Calculations on Ge2Ga2S5 (P-3m1) (-3.6% biaxial strain in the (0001) plane) with r2SCAN+rVV10 yield a relative change in the (0001) interplanar spacing of 2.930 %.